First-principles data

Task: estimate the DFT-r2SCAN result for K2CuF5 [Pnma].
Answer: enthalpy of formation -2.4 eV/atom

Q: What does DFT-r2SCAN give for orthorhombic HfSiS [Pnma]?
A: The enthalpy of formation is -0.9 eV/atom.

Q: What does DFT-PBE give for tetragonal ErFe2B2 [I4/mmm]?
A: The enthalpy of formation is -0.5 eV/atom.

Q: What does DFT-r2SCAN give for cubic K2ReMnH6 [Fm-3m]?
A: The enthalpy of formation is 0.0 eV/atom.

Q: What does DFT-r2SCAN give for rhombohedral La5Al8 [R3m]?
A: The enthalpy of formation is -0.4 eV/atom.

Task: estimate the DFT-r2SCAN result for pyrochlore yttrium ruthenate.
Answer: enthalpy of formation -2.5 eV/atom

Task: estimate the DFT-PBE result for rhombohedral Cs3W2Cl9 [R3m].
Answer: enthalpy of formation -1.4 eV/atom
In the lab, Cs3W2Cl9 (phase not stated) shows a formation enthalpy of -2507 kJ/mol (298 K, combustion and solution calorimetry).

Task: estimate the r2SCAN+rVV10 result for tetragonal WOF4 (tungsten(VI) oxytetrafluoride) [I4].
Answer: enthalpy of formation -2.8 eV/atom
In experiments on WOF4 (C2/m), the formation enthalpy is -1407 kJ/mol (298 K).

Q: What does r2SCAN+rVV10 give for hexagonal La2Ru2I [P-6m2]?
A: The enthalpy of formation is -0.7 eV/atom.

Task: estimate the DFT-r2SCAN result for monoclinic CsPbO(CO3) [Cm].
Answer: enthalpy of formation -1.5 eV/atom

Task: estimate the DFT-PBE result for orthorhombic TbHfF7 [Imma].
Answer: enthalpy of formation -3.8 eV/atom

Q: What does DFT-r2SCAN give for tetragonal CrNi6Si [P4/mmm]?
A: The enthalpy of formation is -0.2 eV/atom.

Q: What does DFT-r2SCAN give for tetragonal Ac2CuO4 [I4/mmm]?
A: The enthalpy of formation is -2.8 eV/atom.

Task: estimate the DFT-PBE result for rhombohedral InSbTe2 [R-3m].
Answer: enthalpy of formation -0.2 eV/atom

Task: estimate the DFT-r2SCAN result for tetragonal Cs4Au2O [I4/mmm].
Answer: enthalpy of formation -0.7 eV/atom

Q: What does DFT-r2SCAN give for monoclinic Sr3OsO6 [P21/c]?
A: The enthalpy of formation is -2.4 eV/atom.

Task: estimate the DFT-r2SCAN result for cubic HfTa3C4 [Pm-3m].
Answer: enthalpy of formation -0.8 eV/atom

Q: What does DFT-PBE give for tetragonal NdSF [P4/nmm]?
A: The enthalpy of formation is -3.0 eV/atom.

Q: What does r2SCAN+rVV10 give for tetragonal Li2ZnS2 [P-4m2]?
A: The enthalpy of formation is -1.2 eV/atom.

Q: What does DFT-r2SCAN give for rhombohedral NaZrS2 [R-3m]?
A: The enthalpy of formation is -1.7 eV/atom.

Task: estimate the DFT-r2SCAN result for orthorhombic VNi3B5 [Cmcm].
Answer: enthalpy of formation -0.4 eV/atom

Task: estimate the DFT-r2SCAN result for LuScCo4Al2 [P4/mmm].
Answer: enthalpy of formation -0.3 eV/atom

Q: What does DFT-r2SCAN give for orthorhombic NaPdTl [Fmmm]?
A: The enthalpy of formation is -0.3 eV/atom.

Q: What does r2SCAN+rVV10 give for monoclinic HoScO2Cl2 [P21/m]?
A: The enthalpy of formation is -3.4 eV/atom.